monoclinic hafnium oxide (space group P2_1/c, monoclinic), complex of indium at the hafnium position and an interstitial lithium atom (In_Hf–Li_i), in its lowest form at each charge | HSEsol (remark: not checked against measurements) | relaxation volume of the defect with charge 0: 5.7 Å^3 | strain derivative of the formation energy in charge state 0 under tensile biaxial strain in the (001) plane: -67 meV/% | formation energy change per unit tensile strain under [100] uniaxial stress, defect charge 0: -55 meV/%
Ti2CN (space group I41/amd), F trapped at a vacancy of C, F next to 6 Ti, one N atom moved from its own site to a site of C | r2SCAN (remark: rough, from a coarse k-mesh) | V_rel: 3.3 Å^3
wurtzite ZnO (space group P63mc), S on O's site next to S on O's site, in its lowest form at each charge | DD-r²SCAN (remark: the pair may not be bound; not checked against measurements) | relaxation volume of the defect with charge 0: 24.1 Å^3 | strain derivative of the formation energy in charge state 0 under tensile biaxial strain in the (001) plane: -218 meV/% | formation energy change per unit tensile strain under [100] uniaxial stress, defect charge 0: -60 meV/%
diamond cubic silicon (space group Fd-3m, cubic), complex of a substitutional gold dopant and an interstitial oxygen atom (Au_Si–O_i), in its lowest form at each charge | r2SCAN | relaxation volume of the defect with charge 0: 13.5 Å^3 | minimum dE_f/dε over defect orientations for biaxial tensile strain in the (001) plane, charge state 0: -160 meV/% | max. slope of formation energy vs. (001) biaxial tensile strain across orientational variants of the defect, charge 0: 9 meV/% | rate of change of the formation energy with uniaxial-stress tensile strain along [110], q = 0, lowest value over orientations: -140 meV/% | dE_f/dε for uniaxial stress ∥ [110] (ε > 0 in tension, q = 0, max. over orientations): 7 meV/%
m-zirconia, complex of titanium at the zirconium position and an oxygen vacancy (TiZr–VO), in its lowest form at each charge | r2SCAN (remark: not checked against measurements) | relaxation volume of the defect with charge 0: -4.0 Å^3
magnesium oxide (MgO) (space group Fm-3m, cubic), complex of lithium at the magnesium position and sodium at the magnesium position (LiMg–NaMg), in its lowest form at each charge | DD-r²SCAN (remark: not checked against measurements) | relaxation volume of the defect with charge 0: 6.5 Å^3
zirconium diboride (ZrB2) (space group P6/mmm, hexagonal), fluorine trapped by the boron vacancy, F next to 3 Zr and 4 B | r2SCAN (remark: rough, from a coarse k-mesh) | V_rel: 9.3 Å^3
cubic yttrium oxide, complex of aluminum at the yttrium position and fluorine at the oxygen position (AlY–FO), in its lowest form at each charge | HSE06 (remark: not checked against measurements) | defect relaxation volume in charge state -1 at EF = E_VBM: 2.2 Å^3 | V_rel (q = -1, EF = CBM): -2.5 Å^3 | minimum dE_f/dε over defect orientations for biaxial tensile strain in the (001) plane, q = -1, EF at the VBM: -39 meV/% | biaxial strain coefficient of the defect formation energy ((001) plane, tensile positive), highest value over all orientations, charge state -1, Fermi energy at the valence-band edge: 0 meV/% | rate of change of the formation energy with uniaxial-stress tensile strain along [110], q = -1, Fermi energy at the valence band edge, lowest value over orientations: -73 meV/% | maximum strain derivative of the defect formation energy over orientations, uniaxial tension along [110], charge state -1, Fermi level at the VBM: 62 meV/%
corundum (alumina), complex of carbon at the aluminum position and an aluminum vacancy (CAl–VAl), in its lowest form at each charge | DD-r²SCAN (remark: the spin is unsure; not checked against measurements) | relaxation volume of the defect with charge 0: 4.9 Å^3
hafnon (hafnium silicate), complex of boron at the silicon position and nitrogen at the oxygen position (BSi–NO), in its lowest form at each charge | HSE06 (remark: not checked against measurements) | defect relaxation volume in charge state -1 at EF = E_VBM: -4.0 Å^3 | V_rel (q = -1, EF = CBM): -8.0 Å^3
wurtzite BeO (space group P63mc), Li on Be's site next to a vacancy of Be, in the lowest form on its migration path | HSE06 (remark: the pair may not be bound; a rival form or path lies close; not checked against measurements) | defect relaxation volume in charge state -3 at EF = E_VBM: 12.2 Å^3 | V_rel (q = -3, EF = CBM): -11.9 Å^3
hexagonal gallium nitride, complex of boron at the gallium position and iron at the gallium position (BGa–FeGa), in its lowest form at each charge | DD-r²SCAN (remark: not checked against measurements) | defect relaxation volume in charge state -1 at EF = E_VBM: -10.0 Å^3 | V_rel (q = -1, EF = CBM): -16.0 Å^3 | strain derivative of the defect formation energy, dE_f/dε, for biaxial tension in the (001) plane, q = -1, EF at the VBM: 215 meV/% | rate of change of the formation energy with uniaxial-stress tensile strain along [100], q = -1, Fermi energy at the valence band edge, lowest value over orientations: 45 meV/% | maximum strain derivative of the defect formation energy over orientations, uniaxial tension along [100], charge state -1, Fermi level at the VBM: 91 meV/%
β-gallium oxide, complex of germanium at the gallium position and zinc at the gallium position (GeGa–ZnGa), in its lowest form at each charge | HSE06 (remark: not checked against measurements) | relaxation volume of the defect with charge 0: 1.6 Å^3 | strain derivative of the formation energy in charge state 0 under tensile biaxial strain in the (001) plane: -27 meV/% | formation energy change per unit tensile strain under [100] uniaxial stress, defect charge 0: -8 meV/%
cobalt monosilicide (CoSi) (space group P2_13, cubic), P on Si's site near Si on Co's site | r2SCAN (remark: another form has nearly the same energy) | defect relaxation volume (216-site supercell): 5.2 Å^3 | separation between the defect atom and its nearest Co neighbour: 2.21 angstrom | Q_Bader(P), defect atom: -0.45 e
4H-silicon carbide, complex of aluminum at the silicon position and interstitial carbon (Al_Si–C_i), in its lowest form at each charge | HSE06 (remark: not checked against measurements) | defect relaxation volume in charge state +1 at EF = E_VBM: 13.9 Å^3 | V_rel (q = +1, EF = CBM): 14.3 Å^3 | strain derivative of the defect formation energy, dE_f/dε, for biaxial tension in the (001) plane, q = +1, EF at the VBM: -306 meV/% | rate of change of the formation energy with uniaxial-stress tensile strain along [100], q = +1, Fermi energy at the valence band edge, lowest value over orientations: -128 meV/% | maximum strain derivative of the defect formation energy over orientations, uniaxial tension along [100], charge state +1, Fermi level at the VBM: -118 meV/%
zinc-blende gallium arsenide (space group F-43m, cubic), complex of a gallium antisite on the arsenic site and zinc at the gallium position (GaAs–ZnGa), in its lowest form at each charge | DD-r²SCAN | defect relaxation volume in charge state -1 at EF = E_VBM: 6.4 Å^3 | V_rel (q = -1, EF = CBM): -11.8 Å^3 | strain derivative of the defect formation energy, dE_f/dε, for biaxial tension in the (001) plane, q = -1, EF at the VBM: -34 meV/% | rate of change of the formation energy with uniaxial-stress tensile strain along [110], q = -1, Fermi energy at the valence band edge, lowest value over orientations: -49 meV/% | maximum strain derivative of the defect formation energy over orientations, uniaxial tension along [110], charge state -1, Fermi level at the VBM: 15 meV/%
C-type scandium oxide, complex of magnesium at the scandium position and a scandium vacancy (MgSc–VSc), in its lowest form at each charge | DD-r²SCAN (remark: the spin is unsure; not checked against measurements) | relaxation volume of the defect with charge 0: 1.8 Å^3 | minimum dE_f/dε over defect orientations for biaxial tensile strain in the (001) plane, charge state 0: -52 meV/% | max. slope of formation energy vs. (001) biaxial tensile strain across orientational variants of the defect, charge 0: 21 meV/% | rate of change of the formation energy with uniaxial-stress tensile strain along [110], q = 0, lowest value over orientations: -76 meV/% | dE_f/dε for uniaxial stress ∥ [110] (ε > 0 in tension, q = 0, max. over orientations): 92 meV/%
alpha-quartz silica, complex of sulfur at the oxygen position and an interstitial fluorine atom (S_O–F_i), in its lowest form at each charge | r2SCAN (remark: not checked against measurements) | relaxation volume of the defect with charge 0: 40.8 Å^3
anatase titanium dioxide, complex of magnesium at the titanium position and yttrium at the titanium position (MgTi–YTi), in its lowest form at each charge | DD-r²SCAN (remark: the pair may not be bound; not checked against measurements) | defect relaxation volume in charge state -3 at EF = E_VBM: 19.6 Å^3 | V_rel (q = -3, EF = CBM): 20.3 Å^3 | strain derivative of the defect formation energy, dE_f/dε, for biaxial tension in the (001) plane, q = -3, EF at the VBM: -391 meV/% | rate of change of the formation energy with uniaxial-stress tensile strain along [100], q = -3, Fermi energy at the valence band edge, lowest value over orientations: -166 meV/% | maximum strain derivative of the defect formation energy over orientations, uniaxial tension along [100], charge state -3, Fermi level at the VBM: -146 meV/%
cuprite cuprous oxide, complex of sodium at the copper position and an interstitial hydrogen atom (Na_Cu–H_i), in its lowest form at each charge | r2SCAN (remark: not checked against measurements) | relaxation volume of the defect with charge 0: 8.9 Å^3
zinc-blende gallium antimonide (space group F-43m, cubic), complex of a gallium vacancy and an antimony vacancy (VGa–VSb), in its lowest form at each charge | r2SCAN (remark: not checked against measurements) | relaxation volume of the defect with charge 0: -0.5 Å^3 | strain derivative of the formation energy in charge state 0 under tensile biaxial strain in the (001) plane: 2 meV/% | rate of change of the formation energy with uniaxial-stress tensile strain along [110], q = 0, lowest value over orientations: -12 meV/% | dE_f/dε for uniaxial stress ∥ [110] (ε > 0 in tension, q = 0, max. over orientations): 14 meV/%
cubic diamond (carbon), complex of a substitutional aluminum dopant and a substitutional sulfur dopant (AlC–SC), in its lowest form at each charge | HSE06 | defect relaxation volume in charge state +1 at EF = E_VBM: 16.5 Å^3 | V_rel (q = +1, EF = CBM): 17.3 Å^3 | strain derivative of the defect formation energy, dE_f/dε, for biaxial tension in the (001) plane, q = +1, EF at the VBM: -852 meV/% | rate of change of the formation energy with uniaxial-stress tensile strain along [110], q = +1, Fermi energy at the valence band edge, lowest value over orientations: -493 meV/% | maximum strain derivative of the defect formation energy over orientations, uniaxial tension along [110], charge state +1, Fermi level at the VBM: -350 meV/%
Nb (space group Im-3m), S on Nb's site | r2SCAN (remark: the same calculation in PBEsol missed its lab check) | V_rel: -3.6 Å^3 | min. slope of formation energy vs. (110) in-plane biaxial tensile strain across orientational variants of the defect: -16 meV/% | maximum dE_f/dε over defect orientations for biaxial tensile strain in the (110) plane: 53 meV/% | strain derivative of the defect formation energy under uniaxial tension along [100]: 12 meV/%
bixbyite indium oxide (space group Ia-3, cubic), complex of zirconium at the indium position and interstitial oxygen (Zr_In–O_i), in its lowest form at each charge | DD-r²SCAN (remark: not checked against measurements) | defect relaxation volume in charge state +1 at EF = E_VBM: 7.2 Å^3 | V_rel (q = +1, EF = CBM): 12.9 Å^3 | minimum dE_f/dε over defect orientations for biaxial tensile strain in the (001) plane, q = +1, EF at the VBM: -104 meV/% | biaxial strain coefficient of the defect formation energy ((001) plane, tensile positive), highest value over all orientations, charge state +1, Fermi energy at the valence-band edge: -54 meV/% | rate of change of the formation energy with uniaxial-stress tensile strain along [110], q = +1, Fermi energy at the valence band edge, lowest value over orientations: -61 meV/% | maximum strain derivative of the defect formation energy over orientations, uniaxial tension along [110], charge state +1, Fermi level at the VBM: -9 meV/%